rhodium aluminide (RhAl) (Pm-3m), dissolved Ge, element-rich limits at μ_i = μ_i(pure element) or where a vacancy formation energy reaches zero, other compounds neglected; PBEsol on r²SCAN geometries (remark: the same calculation in r2SCAN missed its lab check; this route is in doubt); activation energy for Rh-vacancy-mediated diffusion at equilibrium under Rh-rich conditions, referenced to the most stable site: 9.28 eV; activation energy for Al-vacancy-mediated diffusion at equilibrium under Rh-rich conditions, referenced to the most stable site: 1.91 eV; activation energy for Rh-vacancy-mediated diffusion at equilibrium under Al-rich conditions, referenced to the most stable site: 3.47 eV; activation energy for Al-vacancy-mediated diffusion at equilibrium under Al-rich conditions, referenced to the most stable site: 3.84 eV
RhSi (Pnma), dissolved Sc, rich limits set by the pure elements or spontaneous vacancies, ignoring other compounds; r²SCAN (remark: this method missed its lab check; this route is in doubt); activation energy for Rh-vacancy-mediated diffusion at equilibrium under Rh-rich conditions, referenced to the most stable site: 7.72 eV; activation energy for Rh-vacancy-mediated diffusion at equilibrium under Si-rich conditions, referenced to the most stable site: 3.91 eV